Computed values

WC predicts that an ultrathin sheet of In$_6$SSe$_2$Te$_3$ (remark: doubtful: it includes the strain energy of another functional's geometry) has an alloy formation energy referenced to the corresponding In$_2$TeSe and In$_2$TeS sheets of 2.061 meV per atom.